With HISS + transition-state theory with a kT/h prefactor, we obtain for oxygen vacancy near the HfO2/GaN(0001) interface (0.8 Å into the amorphous HfO2 from interface 1, the Ga face, (0001), of GaN against HfO2, total charge +2, reaction: H in the O vacancy + H on a nearby anion → the vacancy + H2) (remark: one path at one site in one model; may include a change elsewhere in the stack; the reactants have a lower arrangement; not checked against measurements) a log₁₀ of the forward reaction rate (s⁻¹) including zero-point energy at 125 °C of -4.1 and a log₁₀ of the forward reaction rate (s⁻¹) including zero-point energy at 400 °C of 3.1. Calculations on ZrHI3* + H* ⟶ ZrI3* + H2* on the Al-terminated (110) slab of ZrAl3 in the D0₂₃ structure with optB88-vdW//rev-vdW-DF2 (remark: this method puts whole depositions too far uphill) yield a reaction energy E_rxn, non-interacting separate adsorbates of 0.95 eV.